First-principles data

Fr3MnO4 (space group Imm2) by r²SCAN+U+rVV10 => hole mass along the b-axis 6.9 m0, effective mass of holes in the c direction 17 m0, m*h,a 18 m0
MgGaAlO4 (space group P4122) by DFT (r2SCAN) => basal-plane hole effective mass 1.9 m0, effective mass of holes in the c direction 15 m0
AsTeCl (space group P3m1) by r²SCAN+rVV10 => basal-plane hole effective mass 1.0 m0, effective mass of holes in the c direction 0.63 m0
HoYO2Te (space group P21/m) by DFT (r2SCAN) => hole mass along the b-axis 0.21 m0, effective hole mass along a direction tilted 5° from the c axis 2.0 m0, mh at 5° to the (100) plane normal 12 m0
HgAl4O7 (space group C2/c) by DFT (r2SCAN) => effective mass of holes in the c direction 0.77 m0
Zn2In2S5 (space group R3m) by r²SCAN+rVV10 => basal-plane hole effective mass 0.58 m0
RbPbTaO4 (space group P21/m) by DFT (r2SCAN) => hole effective mass at 5° from the a axis 1.8 m0, effective hole mass along a direction tilted 5° from the normal to the a–b plane 10 m0, hole mass along the b-axis 12 m0
C10H8N12O2Zn2 (space group C2/c) by r²SCAN+rVV10 => effective mass of holes at an angle of 5° to [101] 1.7 m0, hole mass along the b-axis 10 m0, effective mass of holes at an angle of 3° to [10−1] 18 m0
Rb4BiNp3Te8 (space group R-3m) by r²SCAN+rVV10 => basal-plane hole effective mass 0.54 m0, effective mass of holes in the c direction 8.9 m0
HfHSeI (space group R3m) by r²SCAN+rVV10 => basal-plane hole effective mass 0.75 m0, effective mass of holes in the c direction 1.4 m0
Fr3RbSe2 (space group P-4m2) by r²SCAN+rVV10 => basal-plane hole effective mass 2.7 m0, effective mass of holes in the c direction 1.6 m0
CsAgScCl6 (space group C2) by r²SCAN+rVV10 => hole mass along the b-axis 2.6 m0, effective mass of holes at an angle of 13° to [101] 11 m0, effective mass of holes at an angle of 6° to [10−1] 25 m0